Calculated properties

Calculations on PtCu3 [Pm-3m] (+2% uniaxial strain along [110]) with r²SCAN yield a N(E) within ~0.2 eV of EF of 0.439 states/eV per atom, a mean Fermi speed of 6.043 10⁵ m/s, a strain-induced change in total energy of 2.491 meV/atom and a uniaxial stress σ (positive in tension) of 3.077 GPa.